Simulation summary

We ran HSE on thallium bismuth telluride [R-3m] and found that its theoretical direct band gap is 0.79 eV, its mass per unit volume is 7.81 g cm⁻³ and its energy relative to the most stable decomposition products is -44 meV per atom. Measurements on TlBiTe2 (R-3m) find a density of 8.06 g/cm³.